Simulation summary

gaseous Al(OiPr), name: isopropoxoaluminium | ωB97M-V//ωB97X-D3(BJ) | weight of Al-centered 3s orbitals in the vertical-ionization hole orbital: 74 % | weight of Al-centered 3p orbitals in the vertical-ionization hole orbital: 14 % | RMS radius of the orbital vacated by vertical ionization: 1.6 Å
gaseous AlCl(NEtMe), name: chloro(ethylmethylamido)aluminium | ωB97M-V//ωB97X-D3(BJ) | weight of Al-centered 3s orbitals in the vertical-ionization hole orbital: 43 % | weight of Al-centered 3p orbitals in the vertical-ionization hole orbital: 27 % | weight of Cl-centered 3p orbitals in the vertical-ionization hole orbital: 12 % | weight of N-centered 2p orbitals in the vertical-ionization hole orbital: 5 % | proportion of the orbital vacated on vertical ionisation lying outside the occupied shells of the free atoms: 6 % | RMS radius of the orbital vacated by vertical ionization: 1.8 Å
gaseous AlCl(SH), name: chloro(sulfanyl)aluminium | ωB97M-V//ωB97X-D3(BJ) | weight of Al-centered 3s orbitals in the vertical-ionization hole orbital: 42 % | weight of Al-centered 3p orbitals in the vertical-ionization hole orbital: 23 % | weight of S-centered 3p orbitals in the vertical-ionization hole orbital: 18 % | weight of Cl-centered 3p orbitals in the vertical-ionization hole orbital: 11 % | proportion of the orbital vacated on vertical ionisation lying outside the occupied shells of the free atoms: 7 % | RMS radius of the orbital vacated by vertical ionization: 1.9 Å
gaseous Al(NH2)2, name: diamidoaluminium | ωB97M-V//ωB97X-D3(BJ) | weight of Al-centered 3s orbitals in the vertical-ionization hole orbital: 43 % | weight of Al-centered 3p orbitals in the vertical-ionization hole orbital: 32 % | weight of N-centered 2p orbitals in the vertical-ionization hole orbital: 8 % | weight of N-centered 2s orbitals in the vertical-ionization hole orbital: 5 % | weight of H-centered 1s orbitals in the vertical-ionization hole orbital: 5 % | proportion of the orbital vacated on vertical ionisation lying outside the occupied shells of the free atoms: 7 %
gaseous AlMe(NCO), name: (isocyanato)(methyl)aluminium | ωB97M-V//ωB97X-D3(BJ) | weight of Al-centered 3s orbitals in the vertical-ionization hole orbital: 36 % | weight of Al-centered 3p orbitals in the vertical-ionization hole orbital: 31 % | weight of C-centered 2p orbitals in the vertical-ionization hole orbital: 14 % | proportion of the orbital vacated on vertical ionisation lying outside the occupied shells of the free atoms: 6 % | RMS radius of the orbital vacated by vertical ionization: 1.9 Å
gaseous AlH(PH3), name: hydrido(phosphine)aluminium | ωB97M-V//ωB97X-D3(BJ) | weight of Al-centered 3s orbitals in the vertical-ionization hole orbital: 42 % | weight of Al-centered 3p orbitals in the vertical-ionization hole orbital: 32 % | weight of H-centered 1s orbitals in the vertical-ionization hole orbital: 20 % | RMS radius of the orbital vacated by vertical ionization: 1.9 Å
gaseous Al(MeCp), name: (methylcyclopentadienyl)aluminium | ωB97M-V//ωB97X-D3(BJ) | weight of Al-centered 3s orbitals in the vertical-ionization hole orbital: 74 % | weight of Al-centered 3p orbitals in the vertical-ionization hole orbital: 16 % | weight of C-centered 2p orbitals in the vertical-ionization hole orbital: 8 % | RMS radius of the orbital vacated by vertical ionization: 1.8 Å
gaseous AlMe, name: methylaluminium | ωB97M-V//ωB97X-D3(BJ) | weight of Al-centered 3s orbitals in the vertical-ionization hole orbital: 41 % | weight of C-centered 2p orbitals in the vertical-ionization hole orbital: 24 % | weight of Al-centered 3p orbitals in the vertical-ionization hole orbital: 23 % | weight of C-centered 2s orbitals in the vertical-ionization hole orbital: 4 % | proportion of the orbital vacated on vertical ionisation lying outside the occupied shells of the free atoms: 5 % | RMS radius of the orbital vacated by vertical ionization: 1.8 Å